Calculated properties

TASK predicts that W_Ga-H complex near the a-HfO₂/a-InGa₃Zn₂O₈ interface (1.5 Å from interface 1 on the amorphous InGa₃Zn₂O₈ side) (remark: one site in one model; one charge is only metastable; the glass itself may hold the carrier; includes a wider rearrangement of the stack; the same calculation in HSE06 missed its lab check) has a thermodynamic charge-state transition energy (+4/+3) measured from the valence band top of amorphous InGa₃Zn₂O₈ of 3.00 eV, a thermodynamic charge-state transition energy (+3/+2) measured from the valence band top of amorphous InGa₃Zn₂O₈ of 3.27 eV, a thermodynamic charge-state transition energy (+3/+1) measured from the valence band top of amorphous InGa₃Zn₂O₈ of 3.08 eV, a thermodynamic charge-state transition energy (+2/+1) measured from the valence band top of amorphous InGa₃Zn₂O₈ of 2.89 eV and a thermodynamic charge-state transition energy (+1/0) measured from the valence band top of amorphous InGa₃Zn₂O₈ of 3.59 eV.

HISS gives an O vacancy near the interface of amorphous Al2O3 on amorphous InGa3Zn2O8 (2.8 Å into the amorphous InGa3Zn2O8 from interface 2, at a site bonded to 3 Ga + 1 Zn) (remark: one site in one model; one charge is only metastable; a lower structure may be missing; the same calculation in HSE06 missed its lab check) a thermodynamic charge-state transition energy (+2/+1) measured from the valence band top of amorphous InGa₃Zn₂O₈ of 4.98 eV.